Compound  Symmetry  System  Theory  Total energy with respect to the rutile-type structure [meV/atom]
rutile GeO2  P42/mnm  started as Pnnm  GGA-PBE  0.000